| formula | symmetry | method | E_f [eV per atom] |
|---|---|---|---|
| LaFe2Ge2 | I4/mmm | DFT-PBEsol | -0.49 |